{"formula": "monoclinic sodium nickel oxide", "case": "(100) slab, film 5.0 angstroms in thickness", "xc": "DFT-PBEsol", "net magnetic moment μ [Bohr magnetons per atom]": 0.25}
{"formula": "Hf₂Co₄Ga₃", "sg": "C2/m, monoclinic", "case": "(010) slab, film 8.6 angstroms in thickness", "xc": "DFT-PBEsol", "net magnetic moment μ [Bohr magnetons per atom]": 0.00}
{"formula": "CoPt₂Ni", "sg": "Pmm2, orthorhombic", "case": "(110) slab, film 4.3 angstroms in thickness", "xc": "DFT-HSE06", "remark": "doubtful: the cells may be in different spin or electronic states, so their differences needn't come from the stated change", "net magnetic moment μ [Bohr magnetons per atom]": 1.06}
{"formula": "Hf₂CrN₃", "sg": "Immm, orthorhombic", "case": "(001) slab, film 9.2 angstroms in thickness", "xc": "N12", "net magnetic moment μ [Bohr magnetons per atom]": 0.40}
{"formula": "LiPrGe", "sg": "P6̄2m, hexagonal", "xc": "DFT-HSE06", "net magnetic moment μ [Bohr magnetons per atom]": 0.67}
{"formula": "RuFeIrSi", "sg": "F4̄3m, cubic", "case": "(110) slab, film 8.3 angstroms in thickness", "xc": "DFT-PBEsol", "net magnetic moment μ [Bohr magnetons per atom]": 0.91}
{"formula": "brannerite (UTi₂O₆)", "xc": "DFT-HSE06", "net magnetic moment μ [Bohr magnetons per atom]": 0.22}
{"formula": "MgMnSi", "sg": "P4/nmm, tetragonal", "case": "(100) slab, film 3.8 angstroms in thickness", "xc": "DFT (LDA)", "net magnetic moment μ [Bohr magnetons per atom]": 0.97}
{"formula": "Fe₃N₂", "sg": "Pnma, orthorhombic", "case": "(001) slab, film 5.5 angstroms in thickness", "xc": "HISS", "remark": "doubtful: the cells may be in different spin or electronic states, so their differences needn't come from the stated change", "net magnetic moment μ [Bohr magnetons per atom]": 2.00}
{"formula": "FeZn2", "sg": "Cmcm", "xc": "DFT-PBEsol", "net magnetic moment μ [Bohr magnetons per atom]": 0.72}
{"formula": "CoPtNi₃", "sg": "R3m, rhombohedral", "case": "(112̄0) slab, film 7.7 angstroms in thickness", "xc": "HSEsol", "net magnetic moment μ [Bohr magnetons per atom]": 1.00}
{"formula": "lanthanum cobalt oxyphosphide (LaCoPO)", "case": "(100) slab, ca. 10 Å thick, outermost lanthanum exchanged for neodymium", "xc": "DFT-PBEsol", "net magnetic moment μ [Bohr magnetons per atom]": 0.30}